{"compound": "bixbyite diindium trioxide", "system": "Mg–vacancy complex (Mg_In–V_In), on In bonded to 6 O at 2.18 Å on average and In bonded to 6 O at 2.19 Å on average, magnetization 3 μB per cell at charge +1 and 2 μB per cell at charge 0", "method": "DD-r2SCAN", "remark": "the same atoms are lower as another defect; the carrier changes its orbital on the way; from an extrapolated curve; such barriers missed their lab check, and real ones can be far lower", "classical capture barrier from the configuration-coordinate curves (electron capture at charge +1) [eV]": 0.24}
{"compound": "ordered Hf0.5Zr0.5O2", "space_group": "Pc", "system": "Ti substitutional on Hf, spin magnetic moments of 0 and 1 μB in charge states 0 and -1, respectively", "method": "HISS", "remark": "the host also self-traps holes; such barriers missed their lab check, and real ones can be far lower", "classical capture barrier from the configuration-coordinate curves (hole capture at charge -1) [eV]": 2.14, "Marcus capture barrier (hole capture at charge -1) [eV]": 1.44}
{"compound": "w-aluminium nitride", "system": "Au substitutional on Al, spin magnetic moments of 1 and 0 μB in charge states -1 and -2, respectively", "method": "HSE06", "remark": "the carrier changes its orbital on the way; from an extrapolated curve; such barriers missed their lab check, and real ones can be far lower", "classical capture barrier from the configuration-coordinate curves (hole capture at charge -2) [eV]": 1.37}
{"compound": "m-hafnium(IV) oxide", "system": "W interstitial, spin magnetic moments of 1 and 0 μB in charge states +3 and +2, respectively", "method": "r²SCAN", "remark": "the host also self-traps holes; such barriers missed their lab check, and real ones can be far lower", "classical capture barrier from the configuration-coordinate curves (hole capture at charge +2) [eV]": 0.75, "Marcus capture barrier (hole capture at charge +2) [eV]": 0.79}
{"compound": "α-Al2O3", "space_group": "R-3c", "system": "interstitial N, net spin 1 μB at charge +2 and 2 μB at charge +1", "method": "HSE06", "remark": "the same atoms are lower as another defect; one vibration describes it poorly; such barriers missed their lab check, and real ones can be far lower", "classical capture barrier from the configuration-coordinate curves (hole capture at charge +1) [eV]": 0.03}
{"compound": "rutile SnO2", "space_group": "P42/mnm", "system": "Cu on Sn's site, net spin 4 μB at charge +1 and 3 μB at charge 0, in a metastable form at charge 0", "method": "DD-r2SCAN", "remark": "the spin is unsure; from an extrapolated curve; such barriers missed their lab check, and real ones can be far lower", "classical capture barrier from the configuration-coordinate curves (electron capture at charge +1) [eV]": 0.84}
{"compound": "diamond cubic elemental silicon", "space_group": "Fd-3m", "system": "Ge–Te complex (Ge_Si–Te_Si), spin magnetic moments of 1 and 0 μB in charge states +1 and 0, respectively", "method": "r²SCAN", "remark": "depends on the cell's size; from an extrapolated curve; such barriers missed their lab check, and real ones can be far lower", "classical capture barrier from the configuration-coordinate curves (electron capture at charge +1) [eV]": 0.27}
{"compound": "beta-gallium sesquioxide", "space_group": "C2/m", "system": "Se substitutional on O, O site with 3 Ga ligands, mean bond length 1.91 Å, net spin moment 1 μB when the charge is +1 and 0 μB when it is 0", "method": "HSE06", "remark": "one charge is never the lowest (negative U); such barriers missed their lab check, and real ones can be far lower", "classical capture barrier from the configuration-coordinate curves (electron capture at charge +1) [eV]": 0.52, "Marcus capture barrier (electron capture at charge +1) [eV]": 0.74}
{"compound": "h-BN", "space_group": "P63/mmc", "system": "C on N's site, net spin 0 μB at charge +1 and 1 μB at charge 0", "method": "HSE06", "remark": "such barriers missed their lab check, and real ones can be far lower", "classical capture barrier from the configuration-coordinate curves (hole capture at charge 0) [eV]": 0.03, "Marcus capture barrier (hole capture at charge 0) [eV]": 0.03}
{"compound": "baddeleyite (zirconium(IV) oxide)", "system": "N substitutional on O, O site with 3 Zr ligands, mean bond length 2.09 Å, net spin moment 0 μB when the charge is +3 and 1 μB when it is +2, metastable geometry at charge +2", "method": "HSE06", "remark": "one charge is never the lowest (negative U); the spin is unsure; a lower electronic state was found; the carrier changes its orbital on the way; one vibration describes it poorly; the host also self-traps holes; such barriers missed their lab check, and real ones can be far lower", "classical capture barrier from the configuration-coordinate curves (hole capture at charge +2) [eV]": 0.04}
{"compound": "zinc blende Si0.5Ge0.5", "space_group": "F-43m", "system": "Ir substitutional on Si, atomically ordered alloy, net magnetization 1 μB/cell (q = 0), 0 μB/cell (q = -1)", "method": "HISS", "remark": "the same atoms are lower as another defect; the spin is unsure; from an extrapolated curve; such barriers missed their lab check, and real ones can be far lower", "classical capture barrier from the configuration-coordinate curves (electron capture at charge 0) [eV]": 0.04, "classical capture barrier from the configuration-coordinate curves (hole capture at charge -1) [eV]": 0.89}
{"compound": "α-quartz silicon(IV) oxide", "system": "C–H complex (C_Si–H_i), total magnetic moment 1 μB for q = 0 and 0 μB for q = -1, metastable configuration at q = 0", "method": "DD-r2SCAN", "remark": "one charge is never the lowest (negative U); such barriers missed their lab check, and real ones can be far lower", "classical capture barrier from the configuration-coordinate curves (electron capture at charge 0) [eV]": 0.25, "Marcus capture barrier (electron capture at charge 0) [eV]": 0.13}
{"compound": "anatase titanium(IV) oxide", "system": "Co substitutional on Ti, spin magnetic moments of 4 and 3 μB in charge states -1 and -2, respectively", "method": "HISS", "remark": "such barriers missed their lab check, and real ones can be far lower", "classical capture barrier from the configuration-coordinate curves (electron capture at charge -1) [eV]": 0.20, "Marcus capture barrier (electron capture at charge -1) [eV]": 0.16}
{"compound": "A-lanthanum sesquioxide", "system": "C substitutional on O, total magnetic moment 0 μB for q = +6 and 1 μB for q = +5, metastable configuration at q = +6", "method": "HISS", "remark": "one charge is never the lowest (negative U); an unsure charge correction; the host also self-traps holes; such barriers missed their lab check, and real ones can be far lower", "classical capture barrier from the configuration-coordinate curves (hole capture at charge +5) [eV]": 0.12, "Marcus capture barrier (hole capture at charge +5) [eV]": 0.22}
{"compound": "wurtzite GaN", "space_group": "P63mc", "system": "Sc on Ga's site next to interstitial N, net spin 1 μB at charge 0 and 0 μB at charge -1", "method": "HSE06", "remark": "such barriers missed their lab check, and real ones can be far lower", "classical capture barrier from the configuration-coordinate curves (electron capture at charge 0) [eV]": 0.00, "Marcus capture barrier (electron capture at charge 0) [eV]": 0.00, "classical capture barrier from the configuration-coordinate curves (hole capture at charge -1) [eV]": 1.40, "Marcus capture barrier (hole capture at charge -1) [eV]": 0.59}
{"compound": "zinc-blende CdTe", "space_group": "F-43m", "system": "interstitial Te, net spin 0 μB at charge +2 and 1 μB at charge +1", "method": "DD-r2SCAN", "remark": "the same atoms are lower as another defect; one vibration describes it poorly; the carrier changes its orbital on the way; from an extrapolated curve; such barriers missed their lab check, and real ones can be far lower", "classical capture barrier from the configuration-coordinate curves (electron capture at charge +2) [eV]": 0.25, "Marcus capture barrier (electron capture at charge +2) [eV]": 0.09, "Marcus capture barrier (hole capture at charge +1) [eV]": 0.21}
{"compound": "4H-SiC", "space_group": "P63mc", "system": "Ga on Si's site next to interstitial H, on the quasi-cubic site of Si, net spin 1 μB at charge -1 and 0 μB at charge -2", "method": "r²SCAN", "remark": "one charge is never the lowest (negative U); the pair isn't bound at some charges; such barriers missed their lab check, and real ones can be far lower", "classical capture barrier from the configuration-coordinate curves (electron capture at charge -1) [eV]": 0.17, "Marcus capture barrier (electron capture at charge -1) [eV]": 0.22, "Marcus capture barrier (hole capture at charge -2) [eV]": 0.15}
{"compound": "alpha-quartz germanium(IV) oxide", "space_group": "P3121", "system": "Ti substitutional on Ge, spin magnetic moments of 1 and 0 μB in charge states +1 and 0, respectively", "method": "DD-r2SCAN", "remark": "the same atoms are lower as another defect; the carrier changes its orbital on the way; from an extrapolated curve; such barriers missed their lab check, and real ones can be far lower", "classical capture barrier from the configuration-coordinate curves (hole capture at charge 0) [eV]": 0.00}
{"compound": "zinc blende gallium monoarsenide", "system": "B–vacancy complex (B_Ga–V_As), spin magnetic moments of 0 and 1 μB in charge states +3 and +2, respectively", "method": "HSE06", "remark": "one charge is never the lowest (negative U); such barriers missed their lab check, and real ones can be far lower", "classical capture barrier from the configuration-coordinate curves (hole capture at charge +2) [eV]": 0.01}
{"compound": "3C-gallium monophosphide", "system": "Pt substitutional on Ga, spin magnetic moments of 1 and 0 μB in charge states -2 and -3, respectively", "method": "DD-r2SCAN", "remark": "such barriers missed their lab check, and real ones can be far lower", "classical capture barrier from the configuration-coordinate curves (electron capture at charge -2) [eV]": 0.01, "Marcus capture barrier (electron capture at charge -2) [eV]": 0.01}
{"compound": "beta-trisilicon tetranitride", "system": "Hf–vacancy complex (Hf_Si–V_N), N site with 3 Si ligands, mean bond length 1.73 Å, net spin moment 1 μB when the charge is 0 and 0 μB when it is -1", "method": "r²SCAN", "remark": "such barriers missed their lab check, and real ones can be far lower", "classical capture barrier from the configuration-coordinate curves (electron capture at charge 0) [eV]": 1.29, "Marcus capture barrier (electron capture at charge 0) [eV]": 1.21, "classical capture barrier from the configuration-coordinate curves (hole capture at charge -1) [eV]": 1.14, "Marcus capture barrier (hole capture at charge -1) [eV]": 0.96}
{"compound": "tetragonal SrTiO3", "space_group": "I4/mcm", "system": "Os on Ti's site, net spin 1 μB at charge +3 and 2 μB at charge +2", "method": "HISS", "remark": "depends on the cell's size; may include a distortion of the host itself; from an extrapolated curve; such barriers missed their lab check, and real ones can be far lower", "classical capture barrier from the configuration-coordinate curves (electron capture at charge +3) [eV]": 1.02, "classical capture barrier from the configuration-coordinate curves (hole capture at charge +2) [eV]": 0.02}